hydroxylated monoclinic HfO2(-111), with 2.3 terminal OH and 2.3 bridging OH per nm², surface Hf atom (bonded to 6 O, and to O of the adsorbate; 1.8 Å below the adsorbate-free surface's top heavy atom) beside the adsorbed product of the step O-MoF5* + H2O → O-MoF4(OH)* + HF (earlier: MoF6 binds at O-H and loses F as HF), coverage 0.76 per nm² / r2SCAN ΔSCF on r2SCAN+rVV10 geometries (remark: its lab check passed, but had no case like this; its calibration, in a metal, may not carry over; the product may have lower forms; less sure for a transition metal in a compound) / core-level Hf 4f7/2 binding energy (from the vacuum level of the adsorbate-free surface, calibrated to one measured line): 21.49 eV